When La₉Co₂Sn₃ (space group No. 164) is calculated with r2SCAN, the cell parameter a is 7.383 Å and the lattice parameter c is 9.053 Å. We ran r2SCAN on the Cr_W defect in hexagonal WC (1 out of 18) and found that its cell parameter a is 2.904 Å, its lattice parameter c is 2.825 Å, its ⟨d_NN⟩ (dopant site, 6-fold coordination) is 2.163 Å and its ΔV/V (per-atom volumes) is -0.973 %. We ran r2SCAN on V4Rh (space group C2/m) and found that its cell parameter a is 12.00 Å, its cell parameter along the b axis is 4.159 Å, its lattice parameter c is 2.671 Å, its mass per unit volume is 7.702 g/cm³, its mean distance to the closest neighbouring atom is 2.498 Å and its interaxial angle β in the conventional cell is 97.21 deg. We ran rVV10 on VSn₃S₄Te₄ (space group No. 156) and found that its cell parameter a is 3.816 Å and its lattice parameter c is 25.71 Å. When the Mg_Cu defect in Cu₂HgGeS₂Te₂ (space group No. 42) (1 out of 8) is calculated with r2SCAN, the cell parameter a is 8.501 Å, the cell parameter along the b axis is 8.352 Å, the lattice parameter c is 11.14 Å, the ⟨d_NN⟩ (dopant site, 4-fold coordination) is 2.626 Å and the ΔV/V (per-atom volumes) is 2.332 %. We ran r2SCAN on As substituting for Se (site 3 of 3) in Mg4Zn4S5Se3 (space group P3m1) (1 in 9) and found that its cell parameter a is 3.965 Å, its lattice parameter c is 26.26 Å, its ⟨d_NN⟩ (dopant site, 4-fold coordination) is 2.561 Å and its ΔV/V (per-atom volumes) is 0.150 %. We ran r2SCAN on the P_C defect (next to 4 Ge) in ordered Sn₀.₅Ge₂.₅C (space group No. 8) (1 out of 8) and found that its cell parameter a is 12.11 Å, its cell parameter along the b axis is 3.801 Å, its lattice parameter c is 6.526 Å, its ⟨d_NN⟩ (dopant site, 4-fold coordination) is 2.412 Å and its ΔV/V (per-atom volumes) is 3.360 %. When a (110) film of HfZrAg2 (about 7 Å thick) is calculated with PBEsol, the cell parameter a is 4.841 Å, the cell parameter along the b axis is 6.519 Å, the mean distance to the closest neighbouring atom is 2.824 Å and the vertical distance between the top and bottom atoms is 4.930 Å. We ran r2SCAN+rVV10 on Mo₂VSe₆ (space group No. 8) and found that its cell parameter a is 13.01 Å, its cell parameter along the b axis is 3.312 Å and its lattice parameter c is 10.00 Å. We ran r2SCAN on Ni substituting for Pt (next to 6 Y) in Y6Pt13Ga4 (space group Im-3m) (1 in 26) and found that its cell parameter a is 9.485 Å, its ⟨d_NN⟩ (dopant site, 6-fold coordination) is 2.816 Å and its ΔV/V (per-atom volumes) is -0.370 %. When Ti substituting for V in VWTaC3 (space group P3m1) (1 in 4) is calculated with r2SCAN, the cell parameter a is 3.078 Å, the lattice parameter c is 7.525 Å, the ⟨d_NN⟩ (dopant site, 6-fold coordination) is 2.158 Å and the ΔV/V (per-atom volumes) is 1.157 %. We ran r2SCAN on Sc substituting for Fe (site 1 of 4) in Fe13Ge3 (space group Pm-3m) (1 in 26) and found that its cell parameter a is 5.813 Å, its ⟨d_NN⟩ (dopant site, 8-fold coordination) is 2.662 Å and its ΔV/V (per-atom volumes) is 2.566 %. When the C_B defect in Mg₂B (space group No. 164) (1 out of 18) is calculated with r2SCAN, the cell parameter a is 3.123 Å, the lattice parameter c is 11.13 Å, the ⟨d_NN⟩ (dopant site, 3-fold coordination) is 1.738 Å and the ΔV/V (per-atom volumes) is -0.903 %. When TiPdZn₂ (space group No. 216) is calculated with r2SCAN, the cell parameter a is 6.143 Å. We ran PBEsol on Rb substituting for Sr in Sr2PrSbO6 (space group P21/c) (25% Rb) and found that its cell parameter a is 5.887 Å, its cell parameter along the b axis is 5.929 Å, its lattice parameter c is 10.18 Å, its ⟨d_NN⟩ (dopant site, 8-fold coordination) is 2.921 Å and its ΔV/V (per-atom volumes) is -0.171 %. We ran r2SCAN+D3(BJ) on Pt4S2Se5Te (space group P3m1) and found that its cell parameter a is 3.724 Å and its lattice parameter c is 20.73 Å. We ran r2SCAN on NbRhP (space group No. 62) and found that its cell parameter a is 6.348 Å, its cell parameter along the b axis is 3.748 Å, its lattice parameter c is 7.151 Å, its mass per unit volume is 8.852 g/cm³, its mean distance to the closest neighbouring atom is 2.428 Å and its mean interatomic distance between phosphorus and its 9 nearest neighbouring atoms is 2.546 Å. We ran r2SCAN on the Ge_Al defect (site 1 of 3) in ordered Ga₀.₄Al₀.₆N (space group No. 160) (1 out of 21) and found that its cell parameter a is 3.131 Å, its lattice parameter c is 38.32 Å, its ⟨d_NN⟩ (dopant site, 4-fold coordination) is 1.888 Å and its ΔV/V (per-atom volumes) is 0.344 %. When the F_O defect (2-fold site) in GdSeO₃Cl (space group No. 62) (1 out of 12) is calculated with PBEsol, the cell parameter a is 7.245 Å, the cell parameter along the b axis is 7.032 Å, the lattice parameter c is 8.956 Å, the average distance from the dopant site to its nearest neighbor is 2.086 Å and the ΔV/V (per-atom volumes) is 1.574 %. We ran HSE06 on HgGeF₆ (space group No. 148) and found that its cell parameter a is 5.341 Å and its lattice parameter c is 14.22 Å. When Au₂Zn₂In (space group No. 139) is calculated with r2SCAN, the cell parameter a is 3.731 Å, the lattice parameter c is 13.18 Å, the mass per unit volume is 11.58 g/cm³, the mean distance to the closest neighbouring atom is 2.713 Å and the minimum atomic pair distance r_min is 2.638 Å. We ran r2SCAN on the P_N defect in Ba₃NiN₂O (space group No. 123) (1 out of 8) and found that its cell parameter a is 4.103 Å, its lattice parameter c is 9.305 Å, its average distance from the dopant site to its nearest neighbor is 2.069 Å and its ΔV/V (per-atom volumes) is 4.376 %. We ran HSE06 on ZrNbNO₃ (space group No. 4) and found that its cell parameter a is 5.061 Å, its cell parameter along the b axis is 5.090 Å and its lattice parameter c is 5.285 Å. We ran r2SCAN on the Co_Pt defect (site 2 of 3) in PtNiAl₃ (space group No. 156) (1 out of 12) and found that its cell parameter a is 4.100 Å, its lattice parameter c is 15.13 Å, its ⟨d_NN⟩ (dopant site, 11-fold coordination) is 2.593 Å and its ΔV/V (per-atom volumes) is -0.773 %.